| Compound | Space group | System | Method | Remark | Result | measured |
|---|---|---|---|---|---|---|
| BaCaPt | P4/nmm | (100) surface, 11.8 Å film | BEEF-vdW | - | electronic DOS in a window of about ±0.2 eV centered on the Fermi energy 0.554 states/eV per atom | - |
| Rb3RhH6 | Fm-3m, cubic | Ba dopant on a Rb site (Ba_{Rb}) (6-fold site), 1 out of 12 | DFT (LDA) | doubtful | total magnetic moment per cell 0.000 μ_B; maximum local spin moment 0.000 μ_B | - |
| NaLiCuAs | Ama2, orthorhombic | - | SOGGA | - | VRH shear modulus G 20.28 GPa; VRH Young's modulus 51.84 GPa; highest zone-center phonon frequency of the computed cell 316.4 cm-1; isotropic Poisson ratio (VRH) 0.278; longitudinal sound velocity v_l (polycrystalline) 4.125 km s⁻¹; transverse acoustic velocity v_T in polycrystalline form 2.286 km s⁻¹ | - |
| Zr2TiAl3 (10-10) surface | P63/mmc, hexagonal | 14.0-Å-thick slab | HSE03 | - | electronic DOS in a window of about ±0.2 eV centered on the Fermi energy 0.805 states/eV per atom | - |
| Na4RuH6 | R-3c | Ir substituting for Ru, 1 in 4 | hybrid DFT (HSE06) | doubtful | total magnetic moment per cell 0.500 μ_B; maximum local spin moment 0.087 μ_B | - |
| La2Ni2In | P4/mbm, tetragonal | - | DFT (r2SCAN) | - | mean atomic volume 22.5 Å^3/atom | - |
| Ca2NH | Fd-3m | neutral Ca vacancy, 32-atom cell | PBEsol0 | doubtful | computed largest E_g near the Fermi energy 1.302 eV | - |
| wurtzite magnesium telluride | P63mc, hexagonal | Sr dopant on a Mg site (Sr_{Mg}), 1 out of 24 | hybrid DFT (HSE06) | - | computed largest E_g near the Fermi energy 3.242 eV; computed gap between the highest occupied and lowest unoccupied levels 3.242 eV | undoped MgTe (β, wurtzite, P63mc): band gap = 3.49 eV (direct) |
| Rh4NiZn | C2/m, monoclinic | - | r2SCAN+rVV10 | - | enthalpy of formation -0.06 eV/atom | - |
| V3Mo (110) surface | Cmcm, orthorhombic | 14.6-Å-thick slab | rev-vdW-DF2 | - | vacuum work function 4.01 eV | - |
| CoNi2CuAl4 | P4mm, tetragonal | neutral Ni-on-Al antisite (Ni_{Al}) (next to 6 Al, 4 Cu and 4 Ni), 32-atom supercell, referenced to the pure elements | vdW-DF2 | doubtful: it includes the strain energy of another functional's geometry | formation enthalpy 0.28 eV | - |
| V5Ga3 | I-4m2, tetragonal | - | PET-OMAD-S (machine-learned potential) | - | enthalpy of formation -0.19 eV/atom | - |